First-principles data

When a Zn atom (bonded to 5 O; to 6 O without the defect; 3.14 Å from the defect) at interstitial H (charge -1; as a hydroxyl; nearest metals Ga at 2.3 Å, Ga at 2.4 Å, Ga at 2.6 Å, Ga at 2.7 Å and Zn at 3.1 Å) in a-GaZnO (Ga:Zn = 5:1) is calculated with HSE06 on r2SCAN geometries (remark: such values missed their lab check; a learned potential made the glass; metals trap two of the electrons), the zinc-67 quadrupolar coupling C_Q is -13.3 MHz.
When a Zn atom (bonded to 4 O; 3.41 Å from the defect) at interstitial H (charge -1; as a hydroxyl; nearest metals Zn at 2.2 Å, Zn at 2.5 Å, Zn at 2.6 Å, In at 2.8 Å and In at 2.9 Å) in a-InZnO (In:Zn = 1:2) is calculated with DFT-r2SCAN (remark: such values missed their lab check; a learned potential made the glass; it may ionize in a larger cell; metals trap two of the electrons, and in HSE06 such forms are almost never as stable as charge +1), the zinc-67 quadrupolar coupling C_Q is 27.9 MHz and the asymmetry parameter of the nuclear quadrupole interaction is 0.41.
When a Zn atom (bonded to 4 O at 1.90 to 1.98 Å) in a-In–Ga–Zn–O with cation ratio In:Ga:Zn = 5:1:6 (quenched, defect-free, sample ID 6) is calculated with HSE06 on r2SCAN geometries (remark: such values missed their lab check; a learned potential made the glass), the zinc-67 quadrupolar coupling C_Q is 18.8 MHz.
When a Zn atom (bonded to 4 O; 2.46 Å from the defect) at an O vacancy (charge 0; the missing O was bonded to 1 In and 3 Zn; nearest metals Zn at 1.5 Å, Zn at 1.5 Å, In at 2.1 Å, Zn at 2.5 Å and Zn at 3.0 Å) in amorphous In-Zn oxide (In:Zn = 1:3) is calculated with DFT-r2SCAN (remark: such values missed their lab check; a learned potential made the glass; it may ionize in a larger cell; the sign means little, as η is near 1), the zinc-67 quadrupolar coupling C_Q is -23.5 MHz and the asymmetry parameter of the nuclear quadrupole interaction is 0.97.
When a Zn atom (bonded to 3 O; to 4 O without the defect; 1.61 Å from the defect) at an O vacancy with one H 2.5 Å away (charge -1; as H on metal; the missing O was bonded to 1 Ga and 3 Zn; the metals nearest to the vacant site are Ga at 1.6 Å, Zn at 1.6 Å, Zn at 1.7 Å, Zn at 2.5 Å and Ga at 3.2 Å) in a-GaZnO (Ga:Zn = 1:5) is calculated with LAK on r2SCAN geometries (remark: such values missed their lab check; a learned potential made the glass; metals trap two of the electrons, and in HSE06 such forms are almost never as stable as charge +1), the zinc-67 quadrupolar coupling C_Q is 31.4 MHz.
We ran HSE06 on r2SCAN geometries on a Zn atom (bonded to 4 O at 1.90 to 2.26 Å) in a-In–Ga–Zn–O with cation ratio In:Ga:Zn = 5:1:3 (quenched, defect-free, sample ID 5) (remark: such values missed their lab check; a learned potential made the glass) and found that its zinc-67 quadrupolar coupling C_Q is 37.9 MHz.
We ran HSE06 on r2SCAN geometries on a Zn atom (bonded to 4 O; 2.09 Å from the defect) at an O vacancy (charge +2; the missing O was bonded to 2 Ga and 2 Zn; nearest metals Zn at 2.1 Å, Ga at 2.2 Å, Ga at 2.5 Å, Zn at 2.6 Å and Zn at 3.1 Å) in a-GaZnO (Ga:Zn = 1:2) (remark: such values missed their lab check; a learned potential made the glass; includes a lasting rearrangement of the glass; the sign means little, as η is near 1) and found that its zinc-67 quadrupolar coupling C_Q is -17.9 MHz.
When a Zn atom (bonded to 4 O; 2.91 Å from the defect) at interstitial H (charge -1; as a hydroxyl; nearest metals Zn at 2.3 Å, Zn at 2.4 Å, Ga at 2.7 Å, Zn at 2.9 Å and Ga at 3.0 Å) in amorphous In-Ga-Zn oxide (In:Ga:Zn = 2:1:3) is calculated with LAK on r2SCAN geometries (remark: such values missed their lab check; a learned potential made the glass; it may ionize in a larger cell; metals trap two of the electrons, and in HSE06 such forms are almost never as stable as charge +1; the sign means little, as η is near 1), the zinc-67 quadrupolar coupling C_Q is -16.4 MHz.